We ran r²SCAN+rVV10 on Hf₂SnS₄Se₂ [No. 156] ((0001)-plane biaxial strain: -0.75%) and found that its strain energy is 1.486 meV per atom and its average in-plane stress (tensile positive) is -1.283 GPa.
When wurtzite zinc polonide ((0001)-plane biaxial strain: +2%) is calculated with BLYP, the strain energy is 5.059 meV per atom and the average in-plane stress (tensile positive) is 1.217 GPa.
We ran MEAM (force field) on MnFeCo₃Ni₃ [No. 99] (biaxially strained by +3.6% in the (001) plane, cell otherwise fixed) and found that its strain energy is 34.14 meV per atom and its average in-plane stress (tensile positive) is 12.39 GPa.
When Sr6AlInO2 [Fm-3m] (+0.75% biaxial strain in the (001) plane) is calculated with PET-MAD-S 1.6 (machine-learned potential), the strain energy is 0.752 meV per atom and the average in-plane stress (tensile positive) is 0.560 GPa.
When HfPdSi [No. 62] ((001)-plane biaxial strain: -3%) is calculated with DFT-r2SCAN, the strain energy is 32.31 meV per atom and the average in-plane stress (tensile positive) is -11.12 GPa.
We ran PET-OMat-S (machine-learned potential) on Ba₃In₂O₆ [No. 139] (biaxially strained by -2.4% in the (001) plane, cell otherwise fixed) and found that its strain energy is 15.62 meV per atom and its average in-plane stress (tensile positive) is -6.137 GPa.
When Mn₂Ga₅ [No. 127] ((110)-plane biaxial strain: +3.6%) is calculated with MACE-MPA-0 (machine-learned potential), the strain energy is 19.60 meV per atom and the average in-plane stress (tensile positive) is 5.230 GPa.
When Mg2SeS [P-4m2] (-1% uniaxial strain along [100]) is calculated with SevenNet-l3i5 (machine-learned potential), the strain energy is 0.390 meV per atom and the σ (uniaxial, tension positive) is -0.499 GPa.
When Pb2CdSSe2 [I4mm] (+1.6% biaxial strain in the (001) plane, other dimensions held) is calculated with PET-MAD-S 1.6 (machine-learned potential), the strain energy is 4.888 meV per atom and the average in-plane stress (tensile positive) is 1.749 GPa.
When Ti₄W₅ [No. 164] ((101̄0)-plane biaxial strain: +2%) is calculated with PET-OMAD-S (machine-learned potential), the strain energy is 7.077 meV per atom and the average in-plane stress (tensile positive) is 3.678 GPa.
We ran rev-vdW-DF2 on SrAg₂SeTe [No. 156] (biaxially strained by +3% in the (101̄0) plane, cell otherwise fixed) and found that its strain energy is 14.74 meV per atom and its average in-plane stress (tensile positive) is 2.680 GPa.
We ran DFT-r2SCAN on y-yttrium pyrosilicate ((001)-plane biaxial strain: -2%) and found that its strain energy is 8.438 meV per atom and its average in-plane stress (tensile positive) is -5.087 GPa.
When SC16 gallium arsenide [No. 205] (-4.5% uniaxial deformation along [111]) is calculated with PET-MAD-S 1.6 (machine-learned potential), the strain energy is 16.20 meV per atom and the σ (uniaxial, tension positive) is -5.495 GPa.
When rock-salt gallium nitride [No. 225] ((110)-plane biaxial strain: +1.5%) is calculated with DFT-r2SCAN, the strain energy is 7.318 meV per atom and the average in-plane stress (tensile positive) is 8.148 GPa.
When ordered K₀.₅Na₀.₅SrCl₃ [No. 146] (+1.5% uniaxial deformation along [112̄0]) is calculated with PET-OMat-S+D3(BJ) (machine-learned potential), the strain energy is 0.424 meV per atom and the σ (uniaxial, tension positive) is 0.308 GPa.
We ran Stillinger-Weber (force field) on ordered Hg₀.₃₇₅Zn₀.₆₂₅S₀.₆₂₅Se₀.₃₇₅ [No. 156] ((0001)-plane biaxial strain: +1%) and found that its strain energy is 1.655 meV per atom and its average in-plane stress (tensile positive) is 1.163 GPa.
When In₂AgAu₃Sn₃ [No. 156] (+6.75% shear, axes [112̄0] and [0001]) is calculated with DFT-HSE06, the strain energy is 5.702 meV per atom and the shear stress σs is 1.208 GPa.
We ran DFT-PBEsol on Ruddlesden–Popper Li₂SrNb₂O₇ [No. 139] (biaxially strained by +1% in the (001) plane, cell otherwise fixed) and found that its strain energy is 2.813 meV per atom and its average in-plane stress (tensile positive) is 4.079 GPa.
We ran MACE-MPA-0 (machine-learned potential) on TaMoCo₄Al₂ [No. 123] ((001)-plane biaxial strain: -0.75%) and found that its strain energy is 0.170 meV per atom and its average in-plane stress (tensile positive) is -0.266 GPa.
We ran MACE-MPA-0 (machine-learned potential) on KAlSe₂ [No. 140] ((001)-plane biaxial strain: +2.4%) and found that its strain energy is 4.561 meV per atom and its average in-plane stress (tensile positive) is 1.045 GPa.
We ran DFT-PBEsol on cubic SrTiO3 [Pm-3m] (+1.2% biaxial strain in the (111) plane) and found that its strain energy is 3.949 meV per atom and its average in-plane stress (tensile positive) is 4.360 GPa.
We ran DFT-HSE06 on theta-aluminum oxide (+3.6% [100] uniaxial strain, lateral dimensions fixed) (remark: doubtful: two programs disagree under PBEsol) and found that its strain energy is 10.34 meV per atom.
When TaMoCN [No. 156] ((0001)-plane biaxial strain: -1%) is calculated with SevenNet-0 (machine-learned potential), the strain energy is 3.068 meV per atom and the average in-plane stress (tensile positive) is -4.646 GPa.
We ran DFT-PBEsol on HgGa₄As₄Se [No. 160] (+3.6% [11̄00] uniaxial strain, lateral dimensions fixed) and found that its strain energy is 9.992 meV per atom and its σ (uniaxial, tension positive) is 3.790 GPa.
When Mn₂Fe₂Pd₃ [No. 44] (+2.25% shear, axes [100] and [010]) is calculated with PET-OMat-S (machine-learned potential), the strain energy is 2.200 meV per atom and the shear stress σs is 2.317 GPa.
When Na6CrFeSi2C2O14 [Pm] (+1.5% shear strain between [010] and [100]) is calculated with MACE-MPA-0 (machine-learned potential) (remark: not the ground state), the strain energy is 0.261 meV per atom and the shear stress σs is 0.462 GPa.
When ordered Ga₀.₇₅Al₀.₂₅P₀.₅As₀.₅ [No. 42] ((100)-plane biaxial strain: +1%) is calculated with DFT-PBEsol, the strain energy is 1.949 meV per atom and the average in-plane stress (tensile positive) is 1.630 GPa.
We ran DFT-r2SCAN on bixbyite In2O3 [Ia-3] (-1.5% biaxial strain in the (111) plane) and found that its strain energy is 5.201 meV per atom and its average in-plane stress (tensile positive) is -4.039 GPa.
We ran DFT-r2SCAN on YTeF [P63/mmc] (+3.6% uniaxial strain along [11-20]) and found that its strain energy is 6.961 meV per atom and its σ (uniaxial, tension positive) is 2.532 GPa.
When a 2D slab of NbSe₂Cl₂ (uniaxially strained in-plane by +2%, normal to a shortest lattice vector) is calculated with PET-MAD-S 1.6 (machine-learned potential), the strain energy is 2.441 meV per atom and the uniaxial stress (tension positive) is 1.058 N/m.
When AuAg8 [I4/mmm] (+1% biaxial strain in the (001) plane) is calculated with EAM (force field), the strain energy is 0.790 meV per atom and the average in-plane stress (tensile positive) is 0.716 GPa.
We ran PET-OMat-S+D3(BJ) (machine-learned potential) on Sr2Ca2AsBiO [I4mm] (-1.5% biaxial strain in the (110) plane) and found that its strain energy is 4.394 meV per atom and its average in-plane stress (tensile positive) is -1.853 GPa.